Calculated properties

r²SCAN-D4/SMD//B3LYP-D4 gives the aqueous oxidation of the Ge-Si bond of GeH2(SiH3)-SiH3 (a cluster model of SiGe) by peracetic acid with HF (3 further explicit waters, etchant at 1 mol/L, its parts already together, one-step oxidation) (remark: this method missed its lab check) a relative Gibbs energy of the pre-reactive complex (25 °C, separated reactants as zero) of 23.2 kJ/mol, a Gibbs energy of the transition state relative to the separated reactants (Ge-O forms, Si-O forms, Ge-Si breaks, O-O breaks and 2 H transfers, 25 °C) of 71.1 kJ/mol and a relative free energy of the product complex (PC) at 25 °C, with the sum of the isolated reactants set to zero of -389.1 kJ/mol.

PBE0-D3(BJ)/SMD//B3LYP-D4 predicts that the aqueous oxidation of the Ge-H bond of GeH(GeH3)2-H (a cluster model of germanium) by H2O2 with NH3 (3 further explicit waters, etchant at 1 mol/L, its parts already together, one-step oxidation) (remark: this method missed its lab check) has a relative Gibbs energy of the pre-reactive complex (25 °C, separated reactants as zero) of 21.4 kJ/mol, a Gibbs energy of the transition state relative to the separated reactants (Ge-O forms, H-O forms, Ge-H breaks, O-O breaks and H transfer, 25 °C) of 125.7 kJ/mol and a relative free energy of the product complex (PC) at 25 °C, with the sum of the isolated reactants set to zero of -331.1 kJ/mol.

LC-ωPBE-D3(BJ)/SMD//B3LYP-D4 predicts that the nucleophilic cleavage of the Si–Si bond by HO2⁻(aq) (O–O intact) in the silicon model cluster SiH2(SiH3)-SiH3 (3 further explicit waters, etchant at 1 mol/L, associative path) (remark: this method missed its lab check) has a relative Gibbs energy of the pre-reactive complex (25 °C, separated reactants as zero) of 27.3 kJ/mol, a ΔG‡(TS1) vs. separated reactants (Si–O formation, 25 °C) of 33.9 kJ/mol, a ΔG of the first intermediate (adduct) vs. separated reactants at 25 °C of 27.9 kJ/mol, a Gibbs energy of the 2nd intermediate with respect to the infinitely separated reactants at 25 °C (bond ruptured, new group attached to the centre) of 73.3 kJ/mol and a relative free energy of the product complex (PC) at 25 °C, with the sum of the isolated reactants set to zero of -50.8 kJ/mol.

ωB97M-V/SMD//B3LYP-D4 gives the aqueous cleavage of the Si-Si bond of SiH2(OH)-SiH2OH (a cluster model of silicon) by F⁻ (3 further explicit waters, etchant at 1 mol/L, associative path) (remark: this method missed its lab check) a relative Gibbs energy of the pre-reactive complex (25 °C, separated reactants as zero) of 13.2 kJ/mol, a ΔG‡(TS1) vs. separated reactants (Si–F formation, 25 °C) of 32.6 kJ/mol, a ΔG of the first intermediate (adduct) vs. separated reactants at 25 °C of 25.4 kJ/mol, a Gibbs free energy of TS2 (Si–Si bond cleavage) relative to the separated reactants at 25 °C of 62.5 kJ/mol, a Gibbs energy of the 2nd intermediate with respect to the infinitely separated reactants at 25 °C (bond ruptured, new group attached to the centre) of 48.3 kJ/mol and a relative free energy of the product complex (PC) at 25 °C, with the sum of the isolated reactants set to zero of -95.4 kJ/mol.

ωB97M-V/C-PCM//B3LYP-D4 gives the aqueous SiF2O(SiH2O)2 + H3PO4 ring-opening reaction (Si–O scission at SiF2-O, cluster model of strained SiO2) (3 further explicit waters, etchant at 1 mol/L, associative path) (remark: this method missed its lab check) a relative Gibbs energy of the pre-reactive complex (25 °C, separated reactants as zero) of 25.8 kJ/mol, a ΔG of the first intermediate (adduct) vs. separated reactants at 25 °C of 47.4 kJ/mol, a ΔG of TS2 vs. separated reactants (H transfer, 25 °C) of 51.4 kJ/mol, a ΔG(separated reactants → adduct Int2) at 25 °C of 48.6 kJ/mol, a Gibbs free energy of TS3 (Si-O bond cleavage) relative to the separated reactants at 25 °C of 50.2 kJ/mol and a relative free energy of the product complex (PC) at 25 °C, with the sum of the isolated reactants set to zero of 16.4 kJ/mol.

ωB97M-V/C-PCM//B3LYP-D4 gives Si-N bond breaking by HF(aq) plus H3O⁺(aq) in SiCN modeled as a Si(OH)3-NHCH3 cluster (3 further explicit waters, etchant at 1 mol/L, its parts already together, associative path) (remark: this method missed its lab check) a relative Gibbs energy of the pre-reactive complex (25 °C, separated reactants as zero) of -42.9 kJ/mol, an activation free energy ΔG‡ from the isolated reactants to TS1 at 25 °C (H transfer with formation of the Si-F bond) of -29.6 kJ/mol, a G(adduct intermediate) − G(separated reactants) at 25 °C of -69.5 kJ/mol, a ΔG_TS2 (Si-N breaking + H transfer, T = 25 °C, relative to the free reactants) of -39.1 kJ/mol and a relative free energy of the product complex (PC) at 25 °C, with the sum of the isolated reactants set to zero of -135.5 kJ/mol.

r²SCAN-D4/SMD//B3LYP-D4 gives the aqueous oxidation of the Ge-Ge bond of GeH3-GeH3 (a cluster model of germanium) by HO2⁻ (3 further explicit waters, etchant at 1 mol/L, one-step oxidation) (remark: this method missed its lab check) a relative Gibbs energy of the pre-reactive complex (25 °C, separated reactants as zero) of 19.0 kJ/mol, a Gibbs energy of the transition state relative to the separated reactants (2 Ge-O bonds form, Ge-Ge breaks, O-O breaks and H transfer, 25 °C) of 80.9 kJ/mol and a relative free energy of the product complex (PC) at 25 °C, with the sum of the isolated reactants set to zero of -324.9 kJ/mol.

ωB97M-V/C-PCM//B3LYP-D4 gives the aqueous cleavage of the Ge-Ge bond of Ge(GeH3)3-GeH3 (a cluster model of germanium) by water (3 further explicit waters, in pure water, direct path with no adduct) (remark: this method missed its lab check) a relative Gibbs energy of the pre-reactive complex (25 °C, separated reactants as zero) of 35.7 kJ/mol, a Gibbs energy of the first intermediate relative to the separated reactants (with the bond broken and a new group on the center, 25 °C) of 189.0 kJ/mol, a Gibbs energy of the 2nd intermediate with respect to the infinitely separated reactants at 25 °C (bond ruptured, new group attached to the centre) of 183.6 kJ/mol and a relative free energy of the product complex (PC) at 25 °C, with the sum of the isolated reactants set to zero of 60.7 kJ/mol.

r²SCAN-D4/SMD//B3LYP-D4 gives the oxidation of the Ge–H bond in the SiGe cluster model Ge(SiH3)3–H by H2O2 in aqueous solution (3 further explicit waters, etchant at 1 mol/L, one-step oxidation) (remark: this method missed its lab check) a relative Gibbs energy of the pre-reactive complex (25 °C, separated reactants as zero) of 29.6 kJ/mol, a Gibbs free energy of activation relative to the separated reactants at 25 °C (Ge–O and H–O forming, Ge–H and O–O breaking, 4 H transferred) of 86.3 kJ/mol and a relative free energy of the product complex (PC) at 25 °C, with the sum of the isolated reactants set to zero of -327.6 kJ/mol.

ωB97M-V/C-PCM//B3LYP-D4 gives Si–Si bond scission by HF2⁻ in water for the silicon model cluster Si(OH)3–SiH3 (2 further explicit waters, etchant at 1 mol/L, associative path) (remark: this method missed its lab check) a relative Gibbs energy of the pre-reactive complex (25 °C, separated reactants as zero) of 3.1 kJ/mol, a ΔG‡(TS1) vs. separated reactants (Si–F formation, 25 °C) of 43.8 kJ/mol, a G(adduct intermediate) − G(separated reactants) at 25 °C of 21.3 kJ/mol, a TS2 free energy referenced to the infinitely separated reactants (Si–Si bond rupture and H transfer, 25 °C) of 42.5 kJ/mol and a relative free energy of the product complex (PC) at 25 °C, with the sum of the isolated reactants set to zero of -116.1 kJ/mol.

PBE0-D3(BJ)/SMD//B3LYP-D4 predicts that the aqueous cleavage of the Si-O bond of Si(OH)3-OSiH3 (a cluster model of SiO2) by water (helped by HF) (3 further explicit waters, etchant at 1 mol/L, associative path) (remark: this method missed its lab check) has a relative Gibbs energy of the pre-reactive complex (25 °C, separated reactants as zero) of 21.4 kJ/mol, a ΔG‡(TS1) vs. separated reactants (Si–O formation, 25 °C) of 65.5 kJ/mol, a ΔG of the first intermediate (adduct) vs. separated reactants at 25 °C of 61.0 kJ/mol, a ΔG(separated reactants → adduct Int2) at 25 °C of 84.0 kJ/mol, a G_rel of the 3rd intermediate (adduct, T = 25 °C, zero at isolated reactants) of 82.3 kJ/mol and a relative free energy of the product complex (PC) at 25 °C, with the sum of the isolated reactants set to zero of 32.4 kJ/mol.

ωB97M-V/C-PCM//B3LYP-D4 gives the aqueous cleavage of the Si-O bond of Si(CH3)-O at a corner of the cage Si4O6, whose other corners bear H (a cluster model of a low-k organosilicate) by water (helped by H3PO4) (3 further explicit waters, etchant at 1 mol/L, direct path with no adduct) (remark: this method missed its lab check) a relative Gibbs energy of the pre-reactive complex (25 °C, separated reactants as zero) of 26.3 kJ/mol, a transition-state free energy relative to infinitely separated reactants at 25 °C (new Si–O bond forms as old Si–O bond breaks, with 4 H transfers) of 78.4 kJ/mol and a relative free energy of the product complex (PC) at 25 °C, with the sum of the isolated reactants set to zero of -38.3 kJ/mol.